1. Zr<sub>6</sub>C<sub>5</sub> [C2/m], fixed Ti<sub>6</sub>C<sub>5</sub> cell: HSEsol average DOS within approximately ±0.4 eV of the Fermi level 0.173 states/eV per atom